First-principles data

Mg2ScPd2 intermetallic (#12) was studied in PET-MAD-S 1.6 (machine-learned potential), where its formation enthalpy equals -0.62 eV/atom.

Within r2SCAN, In2GaN3 (indium gallium nitride) (#119) is found to have a formation enthalpy of -0.23 eV/atom.

Within TM, K4SeS5 (Cm) is found to have a formation enthalpy of -0.92 eV/atom.

V3SnO8 (vanadium tin oxide) (#71) was studied in HSE06, where its formation enthalpy equals -2.33 eV/atom.

LaHfP2 (lanthanum hafnium phosphide) (#166) was studied in LDA, where its formation enthalpy equals -1.47 eV/atom.

Within HSE06, Ga2Al2Sb3P (#35) is found to have a formation enthalpy of -0.30 eV/atom.

Within PBEsol, LaGa3 intermetallic (#59) is found to have a formation enthalpy of -0.57 eV/atom.

HfGeO4 (#12) was studied in WC (remark: doubtful: it includes the strain energy of another functional's geometry), where its formation enthalpy equals -2.57 eV/atom.

InBSb2 (#21) was studied in MS2 (remark: doubtful: it includes the strain energy of another functional's geometry), where its formation enthalpy equals 0.53 eV/atom.

Within PET-OMAD-S (machine-learned potential), GaInPAs (#156) is found to have a formation enthalpy of -0.26 eV/atom.

Zn3Si (zinc silicide) (#65) was studied in r2SCAN, where its formation enthalpy equals 0.22 eV/atom.

TiNbAl6 intermetallic (#65) was studied in MACE-MPA-0 (machine-learned potential), where its formation enthalpy equals -0.42 eV/atom.

Within vdW-DF3-opt2, Mg3CdS4 (P-43m) is found to have a formation enthalpy of -1.36 eV/atom.

ScAgSe2 (scandium silver selenide) (#113) was studied in vdW-DF-C09 (remark: doubtful: it includes the strain energy of another functional's geometry), where its formation enthalpy equals -1.12 eV/atom.

TiNbMoZn (P4mm) was studied in MS0, where its formation enthalpy equals -0.17 eV/atom.

YBO2Se (#36) was studied in HSE06, where its formation enthalpy equals -2.66 eV/atom.

Experiment gives Mo2C (phase not stated) a formation enthalpy of -45.56 kJ/mol (298 K). Mo2C (molybdenum carbide) (#164) was studied in optB88-vdW, where its formation enthalpy equals -0.10 eV/atom.

Within PBEsol, Fr2Rb2CuAg3Te4 (Cm) is found to have a formation enthalpy of -0.57 eV/atom.

Within optB88-vdW, Cu8PdPt intermetallic (#83) (remark: doubtful: it includes the strain energy of another functional's geometry) is found to have a formation enthalpy of -0.08 eV/atom.

HfPtZn4 (P6/mmm) was studied in r2SCAN, where its formation enthalpy equals -0.41 eV/atom.

Ba2Mg intermetallic (#139) was studied in LDA (remark: doubtful: it relaxed to a cell whose proportions differ from the given one's by over 8%), where its formation enthalpy equals -0.06 eV/atom.

Within LDA, MoRe3Se2Te6 (#156) (remark: doubtful: it includes the strain energy of another functional's geometry) is found to have a formation enthalpy of 0.02 eV/atom.

Within SG4, Y4ZrNbZn6 intermetallic (#12) is found to have a formation enthalpy of -0.20 eV/atom.

Within HSE06, ZnCd3Se3Te (#6) is found to have a formation enthalpy of -0.74 eV/atom.